Computed values

Calculations on a neutral N vacancy in K2NiPbN6O12 in Fm-3 (supercell of 44 atoms) with r2SCAN+rVV10 yield a theoretical width of the largest electronic gap close to EF of 0.955 eV and a theoretical HOMO-LUMO gap of 0.955 eV.
With r²SCAN, we obtain for a (100) slab of Ni5Ge in C2/m (slab thickness = 14.7 Å) an E_surf of 2.33 J m-2.
Calculations on NbTi5C6 in P2/m with LDA yield a near-Fermi-level density of states (DOS, window half-width ≈ 0.4 eV) of 0.227 states/eV per atom.
Calculations on a neutral Pt-on-Fe antisite (site 2 of 3) in Fe3PtAl4 in P4/mmm (32-atom cell) with v2-sregTM yield a near-Fermi-level density of states (DOS, window half-width ≈ 0.4 eV) of 0.718 states/eV per atom, a spin polarization around the Fermi energy of -19.49 % and a maximum local spin moment of 0.875 Bohr magnetons.
With GGA-PBEsol, we obtain for a Lu dopant on a Sc site in ScNi2Cu4 in I4/mmm (1 in every 4 substituted) a near-Fermi-level density of states (DOS, window half-width ≈ 0.4 eV) of 0.669 states/eV per atom.
Calculations on the (100) surface of PdAu3In2 in C2/m (12.0 Å film) with HSE12s yield a theoretical energy band gap of 0.00 eV.
Calculations on a (001) slab of Y5AuTe4 in I4/m (slab thickness = 6.1 Å) with r2SCAN+SOC (remark: doubtful) yield a near-Fermi-level density of states (DOS, window half-width ≈ 0.2 eV) of 0.667 states/eV per atom.
Calculations on a neutral C interstitial in BaMgAu in P-6m2 (24-atom cell) with MS0 yield a near-Fermi-level density of states (DOS, window half-width ≈ 0.4 eV) of 0.625 states/eV per atom.
With r²SCAN, we obtain for an O dopant on a N site in Fe7InN2 in Fm-3m (1 in every 8 substituted) a near-Fermi-level density of states (DOS, window half-width ≈ 0.4 eV) of 0.693 states/eV per atom, a spin polarization around the Fermi energy of -73.72 %, a net spin magnetisation per cell of 69.06 Bohr magnetons and a maximum local spin moment of 3.163 Bohr magnetons.
Calculations on a (11-20) slab of KIrS2 in R3m (slab thickness = 9.2 Å) with HSE06 yield a VBM depth below vacuum of 3.90 eV.
With HSE06, we obtain for Na2CdSTe in P3m1 an E_f of -0.96 eV per atom.
With HSE06, we obtain for a Cd dopant on a Li site in Li2CuAsS4 in I-42m (1 in every 8 substituted) a theoretical width of the largest electronic gap close to EF of 1.512 eV and a theoretical HOMO-LUMO gap of 0.000 eV.
Calculations on a Pt dopant on a Fe site in ScFe4P2 in P42/mnm (1 in every 16 substituted) with HSEsol yield a near-Fermi-level density of states (DOS, window half-width ≈ 0.4 eV) of 0.280 states/eV per atom, a spin polarization around the Fermi energy of -43.72 %, a net spin magnetisation per cell of 40.92 Bohr magnetons and a maximum local spin moment of 3.034 Bohr magnetons.
Calculations on a (100) slab of CaMnIrGe2 in I-4m2 (slab thickness = 4.0 Å) with rVV10 yield an electron work function of 3.75 eV.
Calculations on Sn4MgZnO6 in Pm with HSE06 yield an E_f of -1.39 eV per atom.
Calculations on a (001) slab of Sc2NO in C2/c (slab thickness = 11.1 Å) with HISS (remark: doubtful: it includes the strain energy of another functional's geometry) yield an E_surf of 1.43 J m-2.
With GGA-PBEsol, we obtain for a (101)-oriented film of CoAu5 (parent-cubic {331} orientation, thickness of about 11 Å, with replacement of the outermost gold by silver) an electron work function of 4.55 eV.
With GAM, we obtain for a Cl dopant on a F site (2-fold site) in Rb2TiF5 in P4/mmm (1 in every 20 substituted) (remark: doubtful: it includes the strain energy of another functional's geometry) a substitution energy of 2.95 eV.
Calculations on Ru substituting for Sn in SnS2 in I41/amd (1 in 8) with r²SCAN yield a substitution energy of 0.72 eV.
Calculations on a neutral La interstitial in La2Te5 in Cmcm (28-atom cell) with rMS-RPBEl (remark: doubtful: the cell, or its vacuum, may be too small for this result) yield a near-Fermi-level density of states (DOS, window half-width ≈ 0.4 eV) of 0.272 states/eV per atom.
Calculations on a (110) slab of Cu2HgGeSe2Te2 in Fmm2 (slab thickness = 11.9 Å) with GGA-PBEsol yield a near-Fermi-level density of states (DOS, window half-width ≈ 0.2 eV) of 0.257 states/eV per atom.
With HSEsol, we obtain for RuSbP in Pmn21 a theoretical energy band gap of 0.61 eV.
Calculations on Tl2HgGeBr6 in R3 with HSE06 yield a theoretical width of the largest electronic gap close to EF of 1.248 eV and a theoretical HOMO-LUMO gap of 1.248 eV.
Calculations on a two-dimensional (2D) nanosheet of 4H-PbI2 (1-layer-thick film) with LDA yield an electron affinity χ of 4.21 eV.
Calculations on the (110) surface of GaSn2Sb in I-42d (6.7 Å film) with MS-B86bl yield an electron work function of 4.31 eV.
With r²SCAN, we obtain for Ru4AuAl5 in P4/mmm a near-Fermi-level density of states (DOS, window half-width ≈ 0.2 eV) of 0.498 states/eV per atom.
With SOGGA11, we obtain for Ag4Cu2Al7In in Pm (near configuration) (remark: doubtful: it includes the strain energy of another functional's geometry) a pair association energy (negative favors association) of -0.100 eV.
With r2SCAN+rVV10, we obtain for a Tl dopant on a Sn site in SnSb2Te4 in R-3m (1 in every 4 substituted) a substitution energy of 0.03 eV.
With HSE06, we obtain for Sc2TiRu3Si3 in Cm a near-Fermi-level density of states (DOS, window half-width ≈ 0.4 eV) of 0.266 states/eV per atom.
Calculations on a Zn dopant on an Al site in AuAl in Pnma (Zn doping level: 25%) with HISS yield a near-Fermi-level density of states (DOS, window half-width ≈ 0.4 eV) of 0.181 states/eV per atom.
With vdW-DF2, we obtain for Sn substituting for Al in AgCd2AlS4 in I-42m (1 in 4) a theoretical width of the largest electronic gap close to EF of 0.724 eV and a theoretical HOMO-LUMO gap of 0.000 eV.
Calculations on a (11-20) slab of ScAlN2 in P3m1 (slab thickness = 8.3 Å) with mBEEF yield a VBM depth below vacuum of 4.73 eV.